Computed values

Calculations on RhTi2 (space group I4/mmm, No. 139) (-1% uniaxial strain along [001]) with HSE06 yield a computed band gap of 0.00 eV. As measured, unstrained RhTi2 (phase not stated) has a band gap of 0 eV (a metal, no gap).

With HSE06, we obtain for Fe2I6Pb (space group C2/m, No. 12) a computed band gap of 2.84 eV.

With r²SCAN0, we obtain for ordered Si0.5Ge0.5O2 (space group Cc, No. 9) a computed band gap of 7.82 eV.

With HSE06, we obtain for Li3Se2TaTe2 (space group Cmm2, No. 35) a computed band gap of 2.80 eV.